Computed values

| compound | space group | case | measured | theory | computed energy gap [eV] |
|---|---|---|---|---|---|
| hafnium(IV) oxide | Pa-3, cubic | keeping the PtO₂ lattice | unstrained HfO2 (monoclinic, P21/c): band gap 5.7 eV | HISS | 6.68 |
| HgNi | Pm-3m, cubic | -0.75% equibiaxial strain in (001) | - | HISS | 0.00 |
| Rh₃Sn | I4/mmm, tetragonal | -3% equibiaxial strain in (100) | - | HISS | 0.00 |
| LaCo₂Ge₂ | I4/mmm, tetragonal | keeping the LaAu₂Ge₂ lattice | - | HISS | 0.00 |